DFT results

Within PBEsol, DyNiRu in Imma (-2.4% (100) biaxial strain) is found to have a longest center-to-vertex distance in the Ni coordination polyhedron of 2.548 Å and a perpendicular strain ε⊥ along the (100) normal of 2.687 %.
Within PBEsol, a sheet of InGa2TeSe2 is found to have a mh* (harmonic average over directions) of 0.223 mₑ.
NbTa2SiC4 in P3m1 was studied in PBEsol+SOC, where its electronic density of states near the Fermi level (within about 0.2 eV) equals 0.390 states/eV per atom.
Within r2SCAN, tetragonal CaTiO3 in I4/mcm (+2.4% uniaxial strain along [100]) (remark: doubtful) is found to have a mh* (harmonic average over directions) of 1.891 mₑ.
Within MACE-MPA-0 (machine-learned potential), La3MgRu in Pm-3m is found to have a V/N of 34.0 A^3/atom.
Ag2Al4CoPt in P4mm was studied in HSE03, where its electronic density of states near the Fermi level (within about 0.2 eV) equals 0.222 states/eV per atom, its degree of spin polarisation around EF equals -1.92 % and its largest local spin magnetic moment μ_spin equals 1.282 μB.
AlCa2O6Rh in C2/m was studied in TPSS, where its electronic density of states near the Fermi level (within about 0.2 eV) equals 0.407 states/eV per atom, its degree of spin polarisation around EF equals -46.56 % and its largest local spin magnetic moment μ_spin equals 0.928 μB.
Within r2SCAN, Co3GaAl2In in C2/m is found to have an electronic density of states near the Fermi level (within about 0.2 eV) of 0.397 states/eV per atom, a degree of spin polarisation around EF of 25.74 % and a largest local spin magnetic moment μ_spin of 0.484 μB.
CoRu2 in Cmcm was studied in PBEsol+DMFT, where its long-time d-shell moment in the paramagnet (maximum over sites) equals 0.335 μB, its highest instantaneous on-site magnetic moment of the d electrons equals 1.574 μB and its quasiparticle mass enhancement 1/Z equals 1.413.
BiIrLaO6 in P-31c was studied in SevenNet-l3i5 (machine-learned potential), where its V/N equals 15.2 A^3/atom.
Within PBEsol, Hf4Zn2Ga5 in P2/m is found to have a wavenumber of the lowest-lying optical phonon at the Brillouin zone centre (negative if imaginary) of 75.81 1/cm.
Lu2O2Sc in I4/mmm (cell parameters taken from Lu2BiO2) was studied in r2SCAN, where its electronic density of states near the Fermi level (within about 0.2 eV) equals 1.080 states/eV per atom, its elastic tensor component C11 equals 135.0 GPa, its elastic tensor component C12 equals 92.19 GPa, its elastic tensor component C13 equals 52.70 GPa, its elastic tensor component C33 equals 28.77 GPa and its elastic tensor component C44 equals 39.92 GPa.